Computed values

the gas-phase oxidative addition Co(CO)3 + SiH4 → CoH(SiH3)(CO)3 by ωB97X-D3(BJ) (remark: the bond is only partly broken in the product) → Hirshfeld charge on the Co in the product -0.05 e
the gas-phase reaction CoCp(CO) + SiF(OH)(OSiH3)2 → CoH(OSiF(OSiH3)2)Cp(CO), second reactant: a molecular model of a silanol beside a fluoride; surface modeled: silica by ωB97X-D3(BJ) (remark: a species has a lower, rearranged form) → Hirshfeld charge on the Co in the product 0.13 e